First-principles data

At the HSE06 on r2SCAN geometries level, an O atom (bonded to 2 In and 1 Ga; 2.95 Å from the defect) at an O vacancy (charge 0; the missing O was bonded to 2 Ga and 1 Zn; nearest metals Ga at 1.4 Å, Ga at 1.5 Å, Zn at 2.1 Å, Ga at 2.8 Å and Ga at 3.7 Å) in amorphous oxide with a metal composition of In:Ga:Zn = 2:1:1 (remark: such values missed their lab check; a learned potential made the glass) shows a nuclear quadrupole coupling constant C_Q of ¹⁷O of 5.13 MHz.
At the rev-vdW-DF2//r2SCAN+rVV10 level, the etch step *HfF5 + *O + HF(g) + H2O(g) → *HfF5-F + *O-H + H2O(g) (HF splitting its H-F bond over HfF5 and O, with H2O as the proton's relay) on F-terminated m-HfO2(-111) (18.3 F nm⁻²) (simulation cell with a 1.31 nm² cross-section parallel to the surface) (remark: not checked against measurements; the surface is metastable, as it has a lower form) shows a coadsorption energy of the two molecules before reaction (negative = bound) of -1.59 eV.
According to optB88-vdW//rev-vdW-DF2, the reaction CH3CH(CH2)NCHCNC(CH2)CH2* → CH3CH(CH2)NCHCNCCH2* + CH2* on Ni-terminated δ-Ni2Si(100) (axes b < a < c) (remark: not checked against measurements) has an energy of reaction with all species adsorbed separately of 0.92 eV.
At the rev-vdW-DF2 level, CH2(ads) on I-precovered Ir(111) with an I areal density of 5.8 × 10^14 cm⁻² (1.03 nm² of surface per periodic cell) (remark: this method missed its lab check on clean surfaces; an adsorbed state may be short-lived) shows a formation energy relative to CH4(g) and H2(g) of 1.09 eV and a change in adsorption energy relative to the clean surface (positive = weaker binding) of 0.44 eV.
At the r2SCAN on HSE06 geometries level, the point defect Ge_{Al} in alpha-Al2O3 (charge 0, spin 1/2, about C3 symmetry, nucleus: Al with 6 O at 1.84 to 1.98 Å, 2.85 Å from the atom with the most spin, mean of 3 alike) (remark: this charge is never the stable one) shows a ²⁷Al nuclear quadrupole coupling constant (NQCC) of 1.84 MHz and a ∫(ρ↑ − ρ↓) dV over the atom's Voronoi cell of -0.001 electrons.
According to transition-state theory on rev-vdW-DF2//r2SCAN+rVV10 (no better than guessing on published processes), the initial uptake of tricarbonyl(trimethylenemethane)ruthenium after the inhibitor (dimethylamino)trimethylsilane (100 Pa; a full layer wherever it stays) on clean Mo(110) vs. amorphous SiO2 with 4.1 OH/nm² (p_precursor = 10 Pa) (remark: this method missed its lab check on sticking probabilities; first steps on ideal surfaces, not a film's selectivity; one patch of a glass that a learned potential made; the limits are for a further step that takes 1 s or no time; the reference surface relaxed to a lower form; the slab has a lower form; this approach missed its lab check on selectivity; uptake on Mo(110) is rough; uptake on SiO2 is rough) has a lower limit of log10 of the uptake-rate ratio Mo(110)/SiO2 at 150 °C of 25.5, a lower limit of log10 of the uptake-rate ratio Mo(110)/SiO2 at 250 °C of 20.5, an upper limit of the common logarithm of the uptake rate on Mo(110) divided by that on SiO2, 150 °C of 30.7 and an upper limit of the common logarithm of the uptake rate on Mo(110) divided by that on SiO2, 250 °C of 26.0.
According to r2SCAN on r2SCAN+rVV10 geometries, a C atom (bonded to H and 2 N; C-N 1.32 to 1.34 Å) of intact adsorbed 1,2,4-triazole on clean (111) surface of copper (adsorbate coverage of 1.14 per nm²) (remark: a charge-transfer final state, so the main line may lie higher) has a Bader charge on core-ionised C, counting the hole's positive charge of -0.25 e and a number of electrons gained by the adsorbate on core-hole formation from Bader analysis, which overestimates the charge transfer of 0.78.
According to r2SCAN meta-GGA, interstitial O in amorphous In-Ga-Zn oxide (In:Ga:Zn = 4:2:3) (charge -2, as an oxide ion, with O bonded to Zn at 1.89 Å, In at 2.10 Å, In at 2.13 Å) (remark: a learned potential made the glass) has a highest harmonic vibrational frequency of the defect atoms (host fixed) of 574 cm^-1 and a net charge on that O (Bader partitioning) of -1.25 e.